r2SCAN+rVV10 run on metal–ferroelectric–metal stack (P4mm BaTiO₃ (001) film, IrAl (001) electrodes with Ir termination, short-circuited), 17 cation planes thick, ending in TiO2, CsCl-type IrAl strained to fit the film, abrupt single-domain model, planes counted from the interface that the polarization points away from (remark: not checked against measurements; the electrode is strained by up to 6.2%) finished: out-of-plane polar off-centering of cations relative to anions in cation plane 7 = 0.11 Å, out-of-plane polar off-centering of cations relative to anions in cation plane 8 = 0.09 Å, out-of-plane polar off-centering of cations relative to anions in cation plane 9 = 0.11 Å, out-of-plane polar off-centering of cations relative to anions in cation plane 10 = 0.09 Å, out-of-plane polar off-centering of cations relative to anions in cation plane 11 = 0.11 Å, out-of-plane polar off-centering of cations relative to anions in cation plane 12 = 0.09 Å
r2SCAN+rVV10//rev-vdW-DF2 run on CH₃C(CH)N* on the Si-terminated hexagonal MoSi₂(10-11) surface (remark: the same calculation in rev-vdW-DF2 missed its lab check) finished: formation energy taking CH₄(g), NH₃(g) and H₂(g) as reference states = 2.57 eV
HSE06 on r2SCAN geometries run on amorphous In-Ga-Zn oxide (In:Ga:Zn = 2:1:1), Zn atom (bonded to 4 O; 3.79 Å from the defect) at an O vacancy (charge 0; the missing O was bonded to 1 Ga and 2 Zn; nearest metals Ga at 1.6 Å, Zn at 1.6 Å, Zn at 2.8 Å, Zn at 3.0 Å and Zn at 3.3 Å) (remark: such values missed their lab check; a learned potential made the glass) finished: ⁶⁷Zn quadrupole coupling constant (C_Q) = 20.8 MHz
r2SCAN run on α-quartz SiO2 (P3221), As on Si's site next to B on Si's site, charge 0 finished: atoms-in-molecules (AIM) charge of one oxygen atom 2.9 Å from the defect's center = -1.36 e, atoms-in-molecules (AIM) charge of one silicon atom 3.2 Å from the defect's center = 3.23 e, mean Bader charge per atom for 2 Si atoms lying 3.6 Å from the defect center = 3.23 e, mean Bader charge per atom for 2 Si atoms lying 3.9 Å from the defect center = 3.23 e, atoms-in-molecules (AIM) charge of one oxygen atom 4.3 Å from the defect's center = -1.62 e, atoms-in-molecules (AIM) charge of one silicon atom 4.5 Å from the defect's center = 3.23 e
HSE06 run on Si, complex formed by C in an interstitial position and a substitutional Au impurity, charge -2, spin 1/2, about Cs symmetry, nucleus: Si with 1 C at 1.82 Å, 3 Si at 2.34 to 2.49 Å and 1 Au at 2.52 Å, 1.82 Å from the atom with the most spin finished: net spin within the atom's Voronoi cell = 0.008 electrons, s-orbital spin population in the atom's PAW sphere = -0.003 electrons, spin-up minus spin-down p occupation in the atom's PAW sphere = -0.011 electrons, atomic d spin population ρd (PAW sphere) = 0.012 electrons
transition-state theory on r2SCAN+rVV10 run on 4H-SiC(0001) slab with every top-layer silicon atom terminated by one hydrogen atom, reaction Mo(CO)6 → Mo(CO)5* + CO, 0.98 nm² cell, gas at 10 Pa (remark: this method missed its lab check on sticking probabilities; on the hexagonally stacked one of this polytype's two terraces; the saddle may be that of another motion) finished: log10 of the net rate per site in s⁻¹ at 150 °C, for this reaction in the absence of competing ones = -14.9, log10 of the net rate per site in s⁻¹ at 250 °C, for this reaction in the absence of competing ones = -11.8, log10 of the net rate per site in s⁻¹ at 350 °C, for this reaction in the absence of competing ones = -9.7, log10 of the net rate per site in s⁻¹ at 450 °C, for this reaction in the absence of competing ones = -8.1
r2SCAN run on corundum (Al₂O₃), In hopping between interstitial positions, path: the lowest for long-range travel along one line, charge +1 (remark: not checked against measurements) finished: migration energy = 1.58 eV
B2GP-PLYP-D3(BJ)//ωB97X-D3(BJ) run on gaseous Al(tBu)Cl2, name: (tert-butyl)dichloroaluminium (remark: not checked against measurements) finished: adiabatic electron affinity (AEA) = 0.93 eV, first VDE of the corresponding monoanion = 1.95 eV